crystal	symmetry	method	theoretical VBM–CBM gap [eV]	experiment
La2Ti2O7 (lanthanum dititanate)	#4	HSE06 hybrid DFT	4.48	band gap 3.8 eV (monoclinic perovskite)